Calculations on one impact of a neutral 25 eV He atom on pristine W(100) (0° off-normal, 0 K slab, initial line of flight 0.42 Å from W in the top layer and 1.76 Å from W at z = 1.5 Å, depth z positive into the slab from the outermost host atom) with r2SCAN molecular dynamics (remark: one trajectory, not a mean) yield a kinetic energy of the projectile at t = 0.4 fs of 24.98 eV, a kinetic energy of the projectile at t = 2.2 fs of 24.91 eV, a kinetic energy of the projectile at t = 4.1 fs of 24.76 eV, a kinetic energy of the projectile at t = 6 fs of 23.50 eV, a kinetic energy of the projectile at t = 8.5 fs of 3.73 eV and a kinetic energy of the projectile at t = 11 fs of 20.84 eV.
With r2SCAN molecular dynamics, we obtain for one impact of a neutral 5 eV H atom on Si(100)-(2×1), with one Cl on each dimer atom (incident along the normal, on a line that passes 1.91 Å from Si 1.2 Å below the top and 0.14 Å from Si 2.5 Å below the top, slab at 0 K, depths below the host's highest atom, negative above it) (remark: one trajectory, not a mean) a kinetic energy of the projectile at t = 0.3 fs of 5.04 eV, a kinetic energy of the projectile at t = 2.3 fs of 5.01 eV, a kinetic energy of the projectile at t = 4.4 fs of 4.99 eV, a kinetic energy of the projectile at t = 6.4 fs of 5.04 eV, a kinetic energy of the projectile at t = 8.4 fs of 5.14 eV and a kinetic energy of the projectile at t = 10.4 fs of 5.25 eV.
Calculations on one impact of a neutral 4 eV Xe atom on pristine Pt(111) (angle to normal: 45°, impact parameters: 1.71 Å and 0.47 Å (two top-layer Pt atoms), slab temperature: 0 K, depth origin: topmost host atom, positive downward) with r2SCAN molecular dynamics (remark: one trajectory, not a mean) yield a kinetic energy of the projectile at t = 142.2 fs of 2.31 eV, a kinetic energy of the projectile at t = 172.2 fs of 2.19 eV, a kinetic energy of the projectile at t = 244.2 fs of 2.77 eV, a kinetic energy of the projectile at t = 304.2 fs of 2.81 eV, a kinetic energy of the projectile at t = 364.2 fs of 2.75 eV and a kinetic energy of the projectile at t = 430.2 fs of 2.71 eV.
With r2SCAN molecular dynamics, we obtain for one impact of a neutral 25 eV Ar atom on pristine Mo(110) (0° off-normal, 0 K slab, initial line of flight 1.56 and 1.68 Å from two Mo atoms of the top layer, depth z positive into the slab from the outermost host atom) (remark: one trajectory, not a mean) a kinetic energy of the projectile at t = 49.7 fs of 0.83 eV, a kinetic energy of the projectile at t = 118.2 fs of 1.70 eV, a kinetic energy of the projectile at t = 139.9 fs of 2.06 eV, a kinetic energy of the projectile at t = 160.2 fs of 2.20 eV and a kinetic energy of the projectile at t = 199.8 fs of 2.24 eV.
Calculations on one impact of a neutral 25 eV Ar atom on clean Ge(100) surface with the p(2×2) buckled-dimer reconstruction (incident along the normal, on a line that passes 0.78 Å from Ge 3.0 Å below the top and 1.28 Å from Ge 4.4 Å below the top, slab at 0 K, depths below the host's highest atom, negative above it) with r2SCAN molecular dynamics (remark: one trajectory, not a mean) yield a kinetic energy of the projectile at t = 39.1 fs of 10.50 eV, a kinetic energy of the projectile at t = 40.9 fs of 8.89 eV, a kinetic energy of the projectile at t = 58.5 fs of 9.21 eV, a kinetic energy of the projectile at t = 102.2 fs of 5.64 eV, a kinetic energy of the projectile at t = 138.3 fs of 6.40 eV and a kinetic energy of the projectile at t = 161.5 fs of 6.50 eV.
Calculations on one impact of a neutral 5 eV H atom on single-layer MoS2 (0° off-normal, 0 K slab, initial line of flight 1.44 and 1.89 Å from two S atoms of the top layer, depth z positive into the slab from the outermost host atom) with r2SCAN molecular dynamics (remark: one trajectory, not a mean) yield a kinetic energy of the projectile at t = 0.3 fs of 5.05 eV, a kinetic energy of the projectile at t = 2.3 fs of 5.08 eV, a kinetic energy of the projectile at t = 4.3 fs of 5.15 eV, a kinetic energy of the projectile at t = 6.3 fs of 5.23 eV, a kinetic energy of the projectile at t = 8.3 fs of 4.71 eV and a kinetic energy of the projectile at t = 10.5 fs of 4.42 eV.
Calculations on one impact of a neutral 5 eV Ar atom on graphite(0001) (incident at 45° from the normal, on a line that passes 1.42 Å from C at the top and 0.43 Å from C at the top, slab at 0 K, depths below the host's highest atom, negative above it) with r2SCAN molecular dynamics (remark: the total energy wasn't well conserved; one trajectory, not a mean) yield a kinetic energy of the projectile at t = 1.3 fs of 5.03 eV, a kinetic energy of the projectile at t = 15.6 fs of 4.86 eV, a kinetic energy of the projectile at t = 28.6 fs of 4.12 eV, a kinetic energy of the projectile at t = 44.2 fs of 2.69 eV, a kinetic energy of the projectile at t = 62.4 fs of 2.26 eV and a kinetic energy of the projectile at t = 80.6 fs of 2.47 eV.
Calculations on one impact of a neutral 25 eV Cl atom on bare Cu(111) (incident along the normal, on a line that passes 0.71 Å from Cu at the top and 1.90 Å from Cu at the top, slab at 0 K, depths below the host's highest atom, negative above it) with r2SCAN molecular dynamics (remark: one trajectory, not a mean) yield a kinetic energy of the projectile at t = 0.7 fs of 26.75 eV, a kinetic energy of the projectile at t = 5.9 fs of 27.69 eV, a kinetic energy of the projectile at t = 11 fs of 28.10 eV, a kinetic energy of the projectile at t = 16.3 fs of 20.76 eV, a kinetic energy of the projectile at t = 19.1 fs of 11.06 eV and a kinetic energy of the projectile at t = 25.6 fs of 8.36 eV.
Calculations on one impact of a neutral 5 eV H atom on surface-fluorinated monoclinic HfO2(-111) (F areal density 18.3 nm⁻²) (incident along the normal, aimed at a point 0.1 Å from the highest Hf atom, on a line that passes 0.54 Å from F 1.8 Å above the top and 0.10 Å from Hf at the top, slab at 0 K, at the moment of the greatest force on the projectile) with r2SCAN molecular dynamics (remark: the total energy wasn't well conserved; one trajectory, not a mean) yield a kinetic energy E_kin of the bombarding particle of 2.24 eV.
Calculations on one impact of a neutral 25 eV Ar atom on slab of Si0.5Ge0.5(100)-(2×1) with one Cl at each end of every surface dimer (incident along the normal, aimed at a point 0.1 Å from the middle of the widest gap between the top atoms, on a line that passes 1.85 Å from Ge 1.2 Å below the top and 0.23 Å from Ge 2.5 Å below the top, slab at 0 K, depths below the host's highest atom, negative above it) with r2SCAN molecular dynamics (remark: one trajectory, not a mean) yield a kinetic energy of the projectile at t = 237.8 fs of 2.68 eV.
Calculations on one impact of a neutral 25 eV Cl atom on rearranged form of amorphous SiO2 with F (normal impact, in-plane distance from the aim point 0.56 Å for F (depth 1.4 Å) and 0.92 Å for Si (depth 2.3 Å), sample at 0 K, depths referenced to the topmost host atom, negative outward) with r2SCAN molecular dynamics (remark: one trajectory, not a mean; a learned potential made the glass) yield a kinetic energy of the projectile at t = 0.8 fs of 25.05 eV, a kinetic energy of the projectile at t = 6.2 fs of 25.03 eV, a kinetic energy of the projectile at t = 11.6 fs of 24.17 eV, a kinetic energy of the projectile at t = 17.3 fs of 17.36 eV, a kinetic energy of the projectile at t = 20.3 fs of 11.83 eV and a kinetic energy of the projectile at t = 26 fs of 6.15 eV.